First-principles data

[r²SCAN] Ruddlesden-Popper Sr3Fe2O6 (I4/mmm), (101) surface, 7.5 Å film (remark: not the ground state): net magnetic moment = 0.91 μB/atom
[HSE06] half-Heusler ErNiSb (F-43m): net magnetic moment = 1.00 μB/atom
[GAM] (11-20) AsCoO6Sr surface (P312, trigonal), film 4.9 angstroms in thickness: net magnetic moment = 0.22 μB/atom
[HSE03] orthorhombic CuGeO3, 2D form, 1 monolayer (remark: not the ground state): net magnetic moment = 0.20 μB/atom
[LDA] NiCu (P63/mmc), (10-10) surface, 6.4 Å film: net magnetic moment = 0.19 μB/atom
[LDA] MnGe (P6/mmm): net magnetic moment = 1.00 μB/atom; vs experimental value: MnGe (B20, P213): saturation moment per atom = 0.95 μB (in a saturating field, 5 K, approximate; field-induced technical saturation above about 13 T, helimagnet, magnetization curves)
[HSE06] CoCu2PbSe4 (Fmm2, orthorhombic): net magnetic moment = 0.34 μB/atom
[PBEsol] LaFeCN (P4/nmm), (100) surface, 5.4 Å film: net magnetic moment = 0.29 μB/atom
[r²SCAN] (111) Ni surface (Fm-3m, cubic), film 18.0 angstroms in thickness: net magnetic moment = 0.73 μB/atom
[PBEsol] (11-20) F2TlV surface (R-3m, rhombohedral), film 4.9 angstroms in thickness: net magnetic moment = 0.72 μB/atom
[BLYP] Co5Cu2 (C2/m): net magnetic moment = 1.09 μB/atom
[DD-RSH-CAM] Br3I3Mg2Mn (P1, triclinic): net magnetic moment = 0.56 μB/atom
[LDA] Rh2CoSb (I4/mmm), (100) surface, 3.9 Å film: net magnetic moment = 0.61 μB/atom
[vdW-DF-C09] (110) CoFe2Pd3 surface (P4/mmm, tetragonal), film 7.5 angstroms in thickness: net magnetic moment = 1.52 μB/atom
[PBEsol+U] (001) B12Ho surface (Fm-3m, cubic), film 3.7 angstroms in thickness (remark: doubtful: the cell isn't fully relaxed): net magnetic moment = 0.27 μB/atom
[HSE06] B4Fe3 (Immm, orthorhombic): net magnetic moment = 0.78 μB/atom
[HSE06] (101) Co2Sb2Sr surface (I4/mmm, tetragonal), film 12.0 angstroms in thickness: net magnetic moment = 0.77 μB/atom
[r²SCAN] AlCo2Ir, thin (110)-oriented layer, thickness ~7 Å, Ag replacing the outermost Al atoms: net magnetic moment = 1.10 μB/atom
[PBEsol] (10-10) F6GaNi surface (R-3, rhombohedral), film 7.1 angstroms in thickness: net magnetic moment = 0.23 μB/atom
[HSE06] (110) CuGd3O6 surface (P-1, triclinic), film 8.8 angstroms in thickness: net magnetic moment = 2.10 μB/atom
[r²SCAN] (111) Al3U surface (Pm-3m, cubic), film 9.7 angstroms in thickness (remark: not the ground state): net magnetic moment = 0.69 μB/atom
[PBEsol] Co2Ni, thin (001)-oriented layer, ~10 Å slab cut parallel to the {100} planes of the cubic parent structure: net magnetic moment = 1.37 μB/atom
[BEEF-vdW] (10-10) Co2Fe2NiPt surface (P-3m1, trigonal), film 3.5 angstroms in thickness: net magnetic moment = 1.75 μB/atom
[OFR2] CrS6Sb2 (C2/m, monoclinic): net magnetic moment = 0.27 μB/atom
[HSE06] Zr6FeCo5 (Cmmm), (010) surface, 6.7 Å film: net magnetic moment = 0.38 μB/atom
[PBEsol] (100) Ni6PdPt2 surface (P4_2/mnm, tetragonal), film 15.3 angstroms in thickness: net magnetic moment = 0.60 μB/atom
[PBEsol] MnPd6PtRh (Cm, monoclinic) (remark: not the ground state): net magnetic moment = 0.45 μB/atom
[PBEsol] rock-salt MnS: net magnetic moment = 2.04 μB/atom
[MGGAC] (001) Ni6Pt5V surface (Immm, orthorhombic), film 5.6 angstroms in thickness (remark: doubtful): net magnetic moment = 0.37 μB/atom
[HSE06] CrO4Ru (Cmmm, orthorhombic) (remark: doubtful): net magnetic moment = 0.20 μB/atom
[r²SCAN] (110) AlCoRh2 surface (Fm-3m, cubic), film 8.3 angstroms in thickness: net magnetic moment = 0.77 μB/atom
[HSE06+D3(BJ)] HfSe6TiV (Cm, monoclinic): net magnetic moment = 0.17 μB/atom